Relaxed structures from a DFT study of Cd on Ga's site at the threading mixed (a+c) dislocation in GaN (P63mc)

They can include metastable forms and reference structures, such as a clean host or a free molecule. Learned potentials proposed many of the starting structures, and made any amorphous part.

The defect in the dipole's cell (CdGa335N336, charge +1), relaxed in r2SCAN:
672
Lattice="19.2073 -19.3712 2.4399 18.9034 19.3712 -3.2153 0 0 10.3674" pbc="T T T"
N 21.715 9.214 -1.769
N 16.969 11.992 -1.834
N 23.346 11.994 -1.783
N 20.182 11.982 -1.737
N 15.52 14.842 -1.71
N 18.756 14.766 -1.614
N 21.94 14.761 -1.614
Ga 28.041 7.451 -1.512
Ga 13.685 10.161 -1.545
Ga 15.3 7.289 -1.373
Ga 26.452 10.162 -1.371
N 20.645 17.536 -1.402
N 17.471 17.572 -1.392
Ga 16.902 10.114 -1.256
Ga 15.36 12.942 -1.267
Ga 24.912 7.426 -1.204
Ga 23.303 10.157 -1.173
Ga 24.944 12.914 -1.177
Ga 26.615 4.721 -1.135
Ga 18.55 7.348 -1.134
Ga 21.758 7.388 -1.083
Ga 20.121 10.13 -1.135
Ga 18.589 12.895 -1.096
Ga 21.785 12.905 -1.071
Ga 20.333 4.613 -0.917
Ga 23.505 4.65 -0.946
Ga 17.187 15.698 -0.943
Ga 20.383 15.672 -0.907
Ga 28.591 2.095 -0.805
Ga 25.447 1.921 -0.712
Ga 19.101 18.453 -0.678
Ga 35.361 0.994 -0.595
Ga 32.216 1.27 -0.599
Ga 19.135 1.825 -0.634
Ga 22.292 1.868 -0.647
Ga 30.323 -0.496 -0.501
Ga 24.2 -0.885 -0.355
Ga 27.328 -0.785 -0.376
N 32.568 4.783 -0.378
N 7.083 4.639 -0.277
Ga 12.854 0.54 -0.129
Ga 34.174 3.791 -0.109
N 10.358 4.573 -0.107
N 8.862 7.391 -0.065
Ga 9.884 0.842 0.035
Ga 6.737 0.913 0.049
Ga 29.343 -3.439 0.108
Ga 3.578 0.921 0.067
N 10.526 10.196 0.092
N 12.122 7.317 0.226
Ga 16.79 -3.797 0.304
Ga 5.447 3.697 0.27
Ga 8.656 3.666 0.337
N 29.553 4.8 0.259
N 31.397 -4.308 0.383
N 13.726 4.4 0.417
N 27.98 7.472 0.428
N 13.737 10.153 0.43
Ga 7.209 6.469 0.453
Ga 11.929 3.576 0.563
Ga 10.428 6.413 0.644
N 15.334 7.273 0.6
N 26.408 10.185 0.573
Ga 31.31 -6.29 0.749
N 12.205 -4.766 0.725
Ga 31.19 4.081 0.706
N 24.891 7.42 0.742
N 16.926 10.118 0.711
N 15.399 12.962 0.704
Ga 15.397 -6.587 0.824
N 26.591 4.693 0.807
N 18.568 7.328 0.829
N 20.121 10.133 0.822
N 23.282 10.167 0.777
N 24.901 12.947 0.772
N 10.646 -7.435 0.883
N 17.126 4.5 0.927
Ga 29.606 6.608 0.878
N 21.76 7.375 0.87
Ga 12.084 9.199 0.873
N 18.588 12.915 0.865
N 21.76 12.928 0.882
N 20.359 4.581 1.043
N 23.518 4.625 1.005
Ga 13.676 6.288 1.027
N 17.176 15.729 1.018
N 20.349 15.706 1.048
N 33.502 -1.647 1.073
N 28.644 2.017 1.148
Ga 28.019 9.275 1.058
Ga 13.736 12.002 1.104
N 7.555 -7.387 1.239
Ga 13.851 -4.049 1.175
N 25.483 1.884 1.245
Ga 15.289 9.16 1.205
Ga 12.278 -6.584 1.331
N 9.231 -4.666 1.271
Ga 33.145 -3.529 1.323
N 32.244 1.343 1.339
N 16.004 1.637 1.346
N 19.161 1.78 1.325
N 22.323 1.836 1.309
Ga 26.5 6.537 1.309
Ga 24.881 9.25 1.342
N 19.058 18.495 1.276
N 30.299 -0.511 1.422
N 35.369 1.032 1.363
Ga 28.191 3.845 1.397
Ga 16.956 6.395 1.409
Ga 18.518 9.195 1.417
Ga 16.954 11.971 1.386
Ga 10.693 -9.24 1.496
N 6.17 -4.608 1.505
Ga 20.191 6.449 1.55
Ga 23.37 6.481 1.516
Ga 21.721 9.224 1.462
Ga 20.171 11.972 1.49
Ga 23.347 11.99 1.451
Ga 15.52 14.793 1.47
N 11.202 -1.988 1.568
N 21.068 -0.964 1.641
N 24.223 -0.92 1.598
N 27.344 -0.826 1.569
Ga 15.595 3.512 1.582
Ga 18.741 14.741 1.602
Ga 21.923 14.744 1.614
N 8.064 -1.851 1.691
N 14.756 -1.372 1.697
N 17.894 -1.057 1.71
Ga 18.806 3.652 1.739
Ga 25.129 3.74 1.67
Ga 9.166 -6.507 1.782
N 4.907 -1.833 1.775
Ga 35.16 -0.85 1.796
N 12.831 0.567 1.8
Ga 21.992 3.699 1.759
N 34.143 3.869 1.825
Ga 17.451 17.538 1.832
Ga 20.619 17.514 1.824
Ga 10.833 -3.826 1.851
N 23.005 -3.71 1.911
N 26.19 -3.669 1.92
Ga 32.113 -0.579 1.91
N 19.858 -3.75 2
N 29.366 -3.498 2.001
N 3.602 0.942 2.022
N 6.763 0.938 2.003
N 9.9 0.88 1.987
Ga 23.957 0.953 2.022
Ga 27.139 1.052 1.964
Ga 30.362 1.487 2.022
N 23.074 -14.724 2.129
N 24.808 -6.463 2.138
Ga 7.771 -3.709 2.141
Ga 17.665 0.831 2.094
Ga 20.798 0.911 2.062
Ga 33.858 2.015 2.144
N 19.907 -14.717 2.199
N 24.828 -11.971 2.248
N 23.266 -9.228 2.246
N 21.615 -6.489 2.168
N 16.762 -3.883 2.241
Ga 14.654 0.578 2.244
N 5.471 3.717 2.227
N 21.631 -11.98 2.267
N 20.09 -9.248 2.349
N 26.485 -9.202 2.303
N 28.056 -6.409 2.278
Ga 4.643 -3.692 2.269
Ga 25.859 -1.788 2.329
Ga 29.02 -1.63 2.294
N 8.688 3.696 2.299
N 16.787 -14.653 2.392
N 18.475 -11.967 2.431
N 18.468 -6.54 2.359
Ga 19.546 -1.884 2.422
Ga 22.7 -1.84 2.354
Ga 12.878 -1.398 2.403
Ga 9.705 -1.003 2.39
N 7.229 6.481 2.412
Ga 16.389 -2.035 2.523
Ga 3.359 -0.922 2.509
Ga 6.526 -0.93 2.462
N 11.962 3.593 2.522
N 31.062 3.762 2.522
Ga 19.623 -18.446 2.55
N 16.934 -9.257 2.612
Ga 24.636 -4.588 2.623
N 10.464 6.426 2.61
Ga 21.482 -15.681 2.734
N 31.382 -6.349 2.729
Ga 21.474 -4.625 2.665
Ga 27.88 -4.504 2.699
Ga 11.563 1.697 2.715
Ga 8.386 1.818 2.731
Ga 5.217 1.851 2.722
N 15.334 -11.936 2.75
Ga 23.231 -7.374 2.821
N 15.336 -6.561 2.763
Ga 18.381 -4.687 2.843
Ga 2.054 1.849 2.75
N 29.544 6.541 2.816
N 12.119 9.191 2.846
Ga 18.346 -15.667 2.851
Ga 20.065 -12.916 2.943
Ga 23.224 -12.906 2.852
Ga 21.695 -10.154 2.929
Ga 24.872 -10.126 2.9
Ga 20.084 -7.412 2.936
Ga 26.437 -7.329 2.869
Ga 7.098 4.612 2.945
Ga 32.673 4.684 2.87
Ga 28.082 -10.117 3.027
N 13.785 -9.24 3.006
N 13.723 -3.785 2.995
N 13.738 6.293 3.006
N 27.971 9.245 2.999
Ga 18.551 -10.163 3.112
Ga 29.677 -7.287 3.129
Ga 10.359 4.531 3.105
N 13.738 12.053 3.064
Ga 16.941 -12.882 3.18
N 12.202 -11.894 3.196
Ga 16.967 -7.443 3.225
Ga 8.844 7.371 3.152
N 15.316 9.164 3.175
N 12.214 -6.526 3.271
Ga 15.318 -4.725 3.318
N 33.185 -3.546 3.296
N 28.098 3.745 3.339
N 26.448 6.489 3.252
N 24.855 9.232 3.289
Ga 10.473 10.17 3.308
Ga 15.413 -10.144 3.443
N 10.637 -9.206 3.437
N 16.982 6.376 3.375
Ga 12.081 7.296 3.437
N 18.531 9.193 3.378
N 21.716 9.213 3.415
N 16.968 11.994 3.353
N 20.183 11.981 3.447
N 23.347 11.993 3.401
Ga 31.588 -4.596 3.533
N 15.539 3.517 3.523
Ga 29.699 4.749 3.503
N 20.181 6.425 3.506
N 23.338 6.448 3.467
N 15.551 14.844 3.452
Ga 13.831 -12.8 3.593
N 25.067 3.684 3.617
N 18.774 14.763 3.564
N 21.946 14.759 3.568
Ga 13.841 -7.448 3.665
N 9.108 -6.462 3.725
N 35.119 -0.821 3.748
N 18.766 3.62 3.697
N 21.944 3.656 3.713
Ga 13.766 4.419 3.652
Ga 28.041 7.45 3.671
Ga 13.685 10.154 3.655
N 10.741 -3.74 3.79
N 32.091 -0.587 3.847
Ga 15.301 7.287 3.813
Ga 26.452 10.162 3.813
N 20.649 17.536 3.781
N 17.478 17.577 3.794
Ga 12.266 -10.107 3.866
N 27.08 0.985 3.924
Ga 16.901 10.114 3.929
Ga 15.35 12.937 3.92
Ga 12.355 -4.732 3.969
N 17.614 0.789 4.044
N 20.743 0.861 4.015
N 23.897 0.9 3.978
N 30.294 1.349 3.96
Ga 26.616 4.718 4.049
Ga 18.55 7.348 4.05
Ga 24.912 7.425 3.98
Ga 20.122 10.129 4.049
Ga 23.304 10.157 4.011
Ga 24.945 12.914 4.007
Ga 10.71 -7.418 4.127
N 7.709 -3.659 4.087
N 33.845 2.088 4.092
Ga 17.085 4.554 4.141
Ga 21.758 7.387 4.1
Ga 18.591 12.892 4.09
Ga 21.786 12.904 4.113
N 4.594 -3.651 4.22
N 28.957 -1.753 4.249
N 14.615 0.548 4.177
Ga 23.505 4.649 4.238
N 22.646 -1.891 4.308
N 25.809 -1.844 4.284
Ga 33.475 -1.743 4.279
N 12.825 -1.328 4.339
N 9.652 -0.952 4.35
Ga 20.333 4.613 4.267
Ga 17.239 15.702 4.256
Ga 20.396 15.672 4.278
N 19.491 -1.939 4.376
N 6.471 -0.884 4.417
Ga 28.592 2.086 4.379
N 19.641 -18.42 4.506
Ga 7.579 -7.388 4.48
Ga 9.257 -4.693 4.515
N 16.383 -2.115 4.472
N 3.309 -0.881 4.462
Ga 22.292 1.867 4.536
Ga 25.448 1.917 4.47
Ga 19.111 18.458 4.508
N 21.418 -4.667 4.616
N 24.598 -4.626 4.579
Ga 35.347 0.977 4.579
Ga 32.209 1.251 4.583
Ga 15.984 1.716 4.568
Ga 19.135 1.825 4.55
N 21.497 -15.661 4.687
Ga 6.162 -4.625 4.741
N 27.84 -4.565 4.662
Ga 30.311 -0.527 4.682
N 11.502 1.783 4.674
N 2.005 1.889 4.703
N 5.175 1.89 4.676
N 8.35 1.864 4.688
N 18.346 -15.64 4.8
N 23.23 -12.894 4.806
N 23.204 -7.393 4.775
N 26.428 -7.354 4.831
N 18.299 -4.744 4.787
Ga 11.152 -2.071 4.799
Ga 24.199 -0.887 4.828
Ga 27.334 -0.805 4.796
N 32.569 4.783 4.805
N 20.054 -12.902 4.892
N 21.676 -10.154 4.879
N 24.872 -10.128 4.857
N 20.034 -7.433 4.883
Ga 8.03 -1.883 4.918
Ga 14.736 -1.282 4.935
Ga 17.877 -0.994 4.932
Ga 21.045 -0.925 4.868
N 7.081 4.636 4.907
N 28.097 -10.131 4.992
Ga 4.877 -1.854 5.003
N 16.908 -12.861 5.121
N 18.512 -10.163 5.057
N 29.685 -7.333 5.091
Ga 22.982 -3.679 5.139
Ga 26.165 -3.638 5.14
Ga 12.854 0.54 5.054
Ga 34.172 3.783 5.073
N 10.358 4.571 5.077
N 8.856 7.382 5.119
N 16.893 -7.472 5.168
Ga 19.847 -3.711 5.234
Ga 9.884 0.842 5.219
Ga 6.736 0.913 5.233
Ga 18.106 -17.501 5.266
N 15.195 -4.81 5.256
N 31.151 -4.479 5.335
Ga 29.39 -3.558 5.29
Ga 3.575 0.92 5.251
N 10.505 10.171 5.28
Ga 19.957 -14.754 5.434
Ga 23.108 -14.751 5.358
N 15.354 -10.161 5.384
Ga 21.613 -6.464 5.4
Ga 24.786 -6.436 5.364
N 29.552 4.802 5.442
N 12.122 7.313 5.41
N 13.761 -12.844 5.533
Ga 21.66 -11.991 5.5
Ga 24.835 -11.98 5.474
Ga 23.27 -9.218 5.476
Ga 26.466 -9.199 5.525
Ga 28.006 -6.39 5.492
Ga 16.789 -3.798 5.488
Ga 5.445 3.695 5.454
Ga 8.655 3.665 5.52
Ga 16.861 -14.705 5.633
Ga 20.116 -9.241 5.586
N 13.763 -7.478 5.605
Ga 18.49 -6.512 5.6
N 13.728 4.399 5.602
Ga 7.206 6.464 5.638
N 27.98 7.473 5.611
N 13.735 10.158 5.623
Ga 18.526 -11.987 5.67
Ga 11.929 3.576 5.747
N 12.202 -10.136 5.805
Ga 10.427 6.412 5.827
N 15.334 7.274 5.785
N 26.408 10.185 5.757
Ga 16.983 -9.268 5.854
Ga 31.241 -6.368 5.933
N 12.206 -4.766 5.908
Ga 31.19 4.085 5.888
N 24.891 7.42 5.926
N 16.924 10.12 5.894
N 15.382 12.973 5.884
Ga 15.401 -11.973 5.992
Ga 15.396 -6.587 6.008
N 26.591 4.695 5.991
N 18.567 7.329 6.012
N 20.12 10.133 6.006
N 23.282 10.167 5.96
N 18.584 12.916 6.049
N 24.901 12.947 5.955
N 10.646 -7.435 6.067
N 17.125 4.501 6.111
Ga 29.606 6.61 6.061
N 21.759 7.376 6.054
Ga 12.082 9.2 6.052
N 21.759 12.928 6.066
Ga 13.844 -9.27 6.25
N 33.52 -1.614 6.244
N 20.358 4.581 6.227
N 23.516 4.627 6.188
Ga 13.676 6.289 6.211
Ga 28.019 9.275 6.242
N 17.189 15.728 6.209
N 20.354 15.706 6.233
N 28.642 2.02 6.331
Ga 13.679 12.052 6.265
Ga 12.273 -11.932 6.439
N 7.556 -7.388 6.422
Ga 13.851 -4.049 6.359
N 25.477 1.889 6.428
Ga 15.282 9.167 6.386
Ga 12.278 -6.584 6.514
N 9.232 -4.666 6.455
N 35.375 1.051 6.537
N 32.244 1.342 6.522
N 16.004 1.638 6.53
N 19.16 1.781 6.509
N 22.321 1.837 6.493
Ga 26.5 6.538 6.492
Ga 24.88 9.25 6.526
N 19.067 18.498 6.46
N 30.293 -0.514 6.608
Ga 28.191 3.848 6.579
Ga 16.955 6.397 6.593
Ga 18.515 9.197 6.601
Ga 21.72 9.224 6.646
Ga 16.94 11.977 6.564
Ga 23.347 11.99 6.635
Ga 10.693 -9.24 6.68
N 6.172 -4.609 6.689
Ga 33.418 -3.44 6.701
N 27.321 -0.811 6.744
Ga 20.19 6.45 6.733
Ga 23.369 6.482 6.7
Ga 20.168 11.972 6.673
Ga 15.518 14.788 6.7
N 11.202 -1.988 6.751
N 21.064 -0.963 6.824
N 24.215 -0.917 6.782
Ga 15.593 3.513 6.764
Ga 18.746 14.74 6.794
Ga 21.925 14.744 6.8
N 8.065 -1.851 6.875
N 14.756 -1.372 6.88
N 17.892 -1.056 6.894
Ga 18.805 3.652 6.922
Ga 21.991 3.7 6.943
Ga 25.127 3.743 6.853
Ga 9.166 -6.507 6.965
Ga 10.834 -3.826 7.034
N 4.908 -1.832 6.958
Ga 35.188 -0.815 6.985
N 12.831 0.568 6.984
N 34.143 3.872 7.007
Ga 17.459 17.541 7.018
Ga 20.623 17.514 7.01
N 22.994 -3.709 7.094
N 26.158 -3.665 7.099
Ga 32.108 -0.57 7.1
Ga 27.131 1.061 7.143
N 18.055 -17.456 7.218
N 19.853 -3.749 7.184
N 29.263 -3.457 7.198
N 3.604 0.944 7.205
N 6.764 0.939 7.187
N 9.9 0.881 7.171
Ga 20.796 0.912 7.246
Ga 23.954 0.955 7.205
Ga 30.362 1.494 7.203
N 23.072 -14.726 7.312
N 24.801 -6.464 7.322
Ga 7.772 -3.709 7.325
Ga 17.664 0.832 7.278
Ga 33.858 2.02 7.328
N 19.903 -14.721 7.383
N 24.826 -11.973 7.432
N 23.263 -9.23 7.43
N 21.612 -6.49 7.352
N 16.76 -3.883 7.425
Ga 14.654 0.578 7.428
N 5.473 3.72 7.411
N 21.629 -11.982 7.451
N 20.088 -9.249 7.533
N 26.48 -9.205 7.487
N 18.466 -6.54 7.543
N 28.042 -6.403 7.459
Ga 4.646 -3.692 7.453
Ga 22.694 -1.839 7.537
Ga 25.845 -1.784 7.509
Ga 28.973 -1.603 7.463
N 8.688 3.698 7.483
N 16.784 -14.657 7.576
N 18.473 -11.969 7.615
Ga 19.543 -1.884 7.606
Ga 12.878 -1.398 7.587
Ga 9.706 -1.003 7.573
Ga 6.527 -0.929 7.646
N 7.232 6.487 7.598
Ga 19.619 -18.448 7.733
Ga 16.388 -2.035 7.706
Ga 3.362 -0.921 7.693
N 11.962 3.595 7.706
N 31.062 3.765 7.702
N 16.933 -9.258 7.796
Ga 21.468 -4.626 7.849
Ga 24.618 -4.588 7.805
N 10.465 6.43 7.794
Ga 21.48 -15.682 7.918
N 15.334 -11.937 7.934
N 15.336 -6.561 7.947
N 31.331 -6.441 7.87
Ga 27.818 -4.496 7.878
Ga 11.563 1.699 7.899
Ga 8.387 1.82 7.915
Ga 2.057 1.851 7.934
Ga 5.218 1.853 7.906
Ga 18.341 -15.673 8.033
Ga 23.222 -12.908 8.036
Ga 23.227 -7.376 8.005
Ga 26.433 -7.33 8.05
Ga 18.378 -4.687 8.027
N 29.545 6.542 8
N 12.12 9.197 8.027
Ga 20.063 -12.918 8.127
Ga 21.693 -10.155 8.113
Ga 24.869 -10.127 8.083
Ga 20.082 -7.413 8.12
Ga 7.101 4.616 8.13
Ga 32.674 4.686 8.054
Ga 28.072 -10.128 8.214
N 13.785 -9.24 8.19
N 13.722 -3.785 8.179
N 13.736 6.296 8.189
N 27.971 9.245 8.183
Ga 18.55 -10.164 8.296
Ga 29.676 -7.304 8.312
Cd 31.116 -4.226 8.261
Ga 10.359 4.534 8.289
Ga 8.849 7.381 8.337
N 13.738 12.066 8.25
Ga 16.939 -12.885 8.363
N 12.203 -11.895 8.38
Ga 16.966 -7.443 8.409
N 26.448 6.49 8.436
N 15.316 9.168 8.358
N 12.214 -6.526 8.454
Ga 15.317 -4.726 8.502
N 28.097 3.749 8.521
N 24.854 9.233 8.472
Ga 10.49 10.199 8.49
Ga 15.413 -10.144 8.627
N 10.637 -9.206 8.621
N 33.271 -3.45 8.591
N 16.981 6.377 8.558
Ga 12.08 7.301 8.619
N 18.531 9.193 8.562
N 15.538 3.519 8.706
Ga 29.7 4.75 8.687
N 20.181 6.426 8.69
N 23.338 6.449 8.65
Ga 13.832 -12.801 8.777
Ga 13.84 -7.448 8.849
N 25.067 3.686 8.801
Ga 13.764 4.421 8.835
N 9.108 -6.462 8.909
N 35.151 -0.782 8.932
N 18.765 3.62 8.881
N 21.944 3.656 8.897
Ga 12.266 -10.107 9.049
N 10.741 -3.74 8.973
N 32.104 -0.563 9.031
N 27.08 0.992 9.106
N 30.296 1.368 9.143
Ga 12.355 -4.732 9.153
N 17.614 0.789 9.228
N 20.744 0.862 9.199
N 23.898 0.902 9.162
Ga 10.71 -7.419 9.311
N 7.709 -3.659 9.271
N 33.855 2.098 9.277
Ga 17.084 4.555 9.323
N 4.595 -3.651 9.404
N 28.962 -1.71 9.432
N 14.615 0.548 9.361
N 22.649 -1.89 9.492
N 25.816 -1.838 9.468
Ga 33.514 -1.688 9.486
N 12.825 -1.328 9.522
N 9.652 -0.952 9.534
N 19.492 -1.939 9.56
N 3.313 -0.88 9.646
N 6.473 -0.883 9.601
N 19.643 -18.416 9.689
Ga 7.579 -7.388 9.663
Ga 9.258 -4.693 9.698
N 16.384 -2.115 9.656
N 21.422 -4.666 9.8
N 24.607 -4.623 9.765
N 27.869 -4.547 9.847
Ga 15.984 1.717 9.752
N 21.498 -15.659 9.871
Ga 6.162 -4.625 9.925
N 11.503 1.783 9.858
N 2.009 1.891 9.887
N 5.176 1.891 9.86
N 8.35 1.865 9.872
N 18.348 -15.634 9.982
N 23.232 -12.891 9.99
N 24.878 -10.123 10.041
N 23.209 -7.39 9.959
N 26.443 -7.342 10.016
N 18.301 -4.743 9.971
Ga 11.152 -2.071 9.983
N 20.055 -12.9 10.075
N 21.679 -10.152 10.063
N 20.036 -7.432 10.067
Ga 8.031 -1.883 10.102
Ga 14.736 -1.282 10.119
Ga 17.878 -0.993 10.116
Ga 21.046 -0.925 10.052
N 18.513 -10.162 10.24
N 28.108 -10.112 10.181
Ga 4.879 -1.854 10.187
N 16.909 -12.859 10.304
N 29.728 -7.274 10.298
Ga 22.985 -3.678 10.324
Ga 26.168 -3.629 10.332
N 16.894 -7.471 10.352
N 15.196 -4.81 10.44
Ga 19.849 -3.711 10.418
Ga 18.112 -17.493 10.45
Ga 23.109 -14.749 10.542
Ga 24.793 -6.434 10.548
Ga 19.959 -14.751 10.618
N 15.355 -10.16 10.568
Ga 21.616 -6.464 10.584
N 13.761 -12.843 10.716
Ga 21.661 -11.99 10.684
Ga 24.838 -11.976 10.658
Ga 23.272 -9.216 10.66
Ga 26.471 -9.19 10.71
Ga 28.024 -6.374 10.68
Ga 16.861 -14.703 10.817
Ga 20.117 -9.24 10.77
N 13.763 -7.478 10.789
Ga 18.491 -6.512 10.783
Ga 18.527 -11.986 10.854
N 12.203 -10.135 10.988
Ga 16.983 -9.268 11.038
Ga 15.401 -11.972 11.176
Ga 13.844 -9.27 11.434
Ga 12.273 -11.931 11.623
N 18.065 -17.445 12.403
